Q: What does PBE give for the point defect Zn_Co in Co2Pd [P-3m1, no. 164] (5.56% Zn-doped)?
A: The lattice constant a is 2.638 angstrom, the unit-cell edge length c is 6.312 angstrom, the avg. dopant–NN distance (12 neighbors) is 2.646 angstrom and the ΔV/V (per-atom volumes) is 0.852 %.

Task: estimate the r2SCAN result for the point defect Ca_Sc (site 3 of 3) in Sc3InN4 [P2/c, no. 13] (8.33% Ca-doped).
Answer: lattice constant a 5.599 angstrom, unit-cell parameter b 6.457 angstrom, unit-cell edge length c 5.622 angstrom, avg. dopant–NN distance (6 neighbors) 2.352 angstrom and ΔV/V (per-atom volumes) 1.553 %

Task: estimate the r2SCAN result for the point defect O_N in Li3N-type Na3N (12.5% O-doped).
Answer: lattice constant a 4.390 angstrom, unit-cell edge length c 4.727 angstrom, avg. dopant–NN distance (8 neighbors) 2.506 angstrom and ΔV/V (per-atom volumes) -0.471 %

Task: estimate the PBEsol result for the point defect Cu_Zn in MoSi2-type Ti2Zn [I4/mmm, no. 139] (substituted fraction x = 1/9).
Answer: lattice constant a 2.948 angstrom, unit-cell edge length c 10.75 angstrom, avg. dopant–NN distance (12 neighbors) 2.784 angstrom and ΔV/V (per-atom volumes) -0.593 %